Calculated properties

CoNiCu9Al (space group P3m1) was studied in PET-OMat-S (machine-learned potential), where its formation enthalpy equals 0.03 eV/atom.

ScAg2O4 (space group I4_1/a) ((001)-plane biaxial strain: +2%) was studied in r²SCAN (remark: doubtful: the average over energy may be far from the value at the Fermi level itself, and can even change the other way), where its D(E) averaged from about 0.4 eV below to about 0.4 eV above EF equals 0.509 states/eV per atom.